Computed values

GaI3 [Cmc21]; r2SCAN; shear modulus: 4 GPa; Young's modulus: 9 GPa
AgC4N3 [Pc], ISPIN = 1; r²SCAN+D4; volume: 15.0 Å³ per atom
HfTa2Co2CuInSn2 [P3m1]; TASK; theoretical band gap: 0.86 eV
Fr2Si4O9 [P63/m]; DD-r²SCANH with spin-orbit coupling; excess of the least direct gap over the band gap by DD-r2SCANH: 0.37 eV
SrPd2As2 [I4/mmm]; r2SCAN; volume: 20.0 Å³ per atom
Ta2C3 [R-3m], rich: C; r2SCAN; surface energy of the lowest termination of the easiest face at the C-rich limit: 1.34 J/m²; work function of the lowest termination of the easiest face at the C-rich limit: 4.00 eV
Y6Zr21C26 [Fm-3m]; r2SCAN; bulk modulus: 196 GPa
CsHfReN4 [P-3], (0001) surface; r²SCAN+rVV10 (remark: may be polar); surface energy: 0.61 J/m²